Crystal  Symmetry  Method  HSE06 3D percolation barrier for interstitial H migration [eV]
γ-Fe2WO6  -  a search for hops corrected in HSE06 (with a learned potential, which alone relaxed some or all structures)  1.284
MgZnTi2O6  R3  HSE06 (on a learned potential's structures, which DFT didn't relax again where its forces were small, with any size correction from that potential's own relaxations, and in HSE06's lattice)  0.681